We ran r²SCAN on Li2CrMn2As3 [R-3m, No. 166] and found that its FM stabilisation energy against the most favourable competing order is -144 meV per magnetic atom.
When MnCrAsO6 [P-42_1m, No. 113] is calculated with r²SCAN+U, the FM stabilisation energy against the most favourable competing order is -25 meV per magnetic atom.
When CdGaCrF5 [Pmmm] is calculated with r²SCAN+U, the FM stabilisation energy against the most favourable competing order is -31 meV per magnetic atom.
We ran r²SCAN+U on KFeO2 [I-42d] and found that its FM stabilisation energy against the most favourable competing order is -304.9 meV per magnetic atom.
When Mg3Ni4O8 [R-3m, No. 166] is calculated with r²SCAN+U, the FM stabilisation energy against the most favourable competing order is -2 meV per magnetic atom.
We ran r²SCAN+U on AgVF7 [Imma] and found that its FM stabilisation energy against the most favourable competing order is -73 meV per magnetic atom.
When K2CoO2 [Cmcm, No. 63] is calculated with r²SCAN+rVV10, the FM stabilisation energy against the most favourable competing order is -170 meV per magnetic atom.
When LiCr2F6 [P42nm] is calculated with r²SCAN+U, the FM stabilisation energy against the most favourable competing order is -1 meV per magnetic atom.
When vanadium(III) bromide (VBr3) [C2/m, No. 12] is calculated with r²SCAN+U+rVV10 (remark: the magnetic order is undecided), the FM stabilisation energy against the most favourable competing order is 0.0 meV per magnetic atom.
We ran r²SCAN+U on Rb2MgCrF6 [Cmmm, No. 65] and found that its FM stabilisation energy against the most favourable competing order is -2 meV per magnetic atom.
We ran r²SCAN on Cu3Zn2V2O10 [P-3m1, No. 164] and found that its FM stabilisation energy against the most favourable competing order is -20 meV per magnetic atom.
When Ra2NdFeO5 [P2_1/c, No. 14] is calculated with r²SCAN+U (remark: 4f moments left out), the FM stabilisation energy against the most favourable competing order is -2 meV per magnetic atom.
When Cs2Cr2Cl5F [Cc, No. 9] is calculated with r²SCAN+U+rVV10, the FM stabilisation energy against the most favourable competing order is -12 meV per magnetic atom.
When RbRuBrF5 [P2_1/m, No. 11] is calculated with r²SCAN+rVV10, the FM stabilisation energy against the most favourable competing order is -73 meV per magnetic atom.
We ran r²SCAN+U on Mn7O8 [Fm-3m, No. 225] and found that its FM stabilisation energy against the most favourable competing order is -53 meV per magnetic atom.
We ran r²SCAN+U on V4HO5 [C2, No. 5] and found that its FM stabilisation energy against the most favourable competing order is -61 meV per magnetic atom.
We ran r²SCAN+U on CoMnFe2O6 [R3] and found that its FM stabilisation energy against the most favourable competing order is -131 meV per magnetic atom.
We ran r²SCAN+U on Be2MnO4 [C2/m, No. 12] and found that its FM stabilisation energy against the most favourable competing order is -2 meV per magnetic atom.
We ran r²SCAN on KFeRuF7 [Imma] and found that its FM stabilisation energy against the most favourable competing order is -16 meV per magnetic atom.
We ran r²SCAN+U on ScCrV2O6 [R3] and found that its FM stabilisation energy against the most favourable competing order is -9 meV per magnetic atom.
When Rb2LiFeCl6 [P4/mbm, No. 127] is calculated with r²SCAN+U+rVV10, the FM stabilisation energy against the most favourable competing order is -119 meV per magnetic atom.
When BaFeSi2O6 [P4/m, No. 83] is calculated with r²SCAN+U, the FM stabilisation energy against the most favourable competing order is -38 meV per magnetic atom.
We ran r²SCAN+U on CoMnO2 [Pna2_1, No. 33] and found that its FM stabilisation energy against the most favourable competing order is -111 meV per magnetic atom.
When Mn2OSe [I-42d, No. 122] is calculated with r²SCAN, the FM stabilisation energy against the most favourable competing order is -233 meV per magnetic atom.
When Fe2IrSi [P4/nmm, No. 129] is calculated with r²SCAN, the FM stabilisation energy against the most favourable competing order is 57 meV per magnetic atom.
When CrVO(PO4) [C2/c, No. 15] is calculated with r²SCAN+U, the FM stabilisation energy against the most favourable competing order is -175 meV per magnetic atom.
When chromium(II,III) fluoride (Cr2F5) [P-1, No. 2] is calculated with r²SCAN+U, the FM stabilisation energy against the most favourable competing order is -72 meV per magnetic atom.
We ran r²SCAN+U+rVV10 on SrCaFe2O4 [P4/mmm] and found that its FM stabilisation energy against the most favourable competing order is -132 meV per magnetic atom.
We ran r²SCAN on La2GaGe2 [Amm2, No. 38] and found that its FM stabilisation energy against the most favourable competing order is 21 meV per magnetic atom.
When NaLaVO4 [P4/nmm] is calculated with r²SCAN+U, the FM stabilisation energy against the most favourable competing order is -54 meV per magnetic atom.
We ran r²SCAN+U on CrGeO4 [I4_1md, No. 109] and found that its FM stabilisation energy against the most favourable competing order is 29.6 meV per magnetic atom.
We ran r²SCAN+U on CoTiAs2O6 [I-42d, No. 122] and found that its FM stabilisation energy against the most favourable competing order is -7 meV per magnetic atom.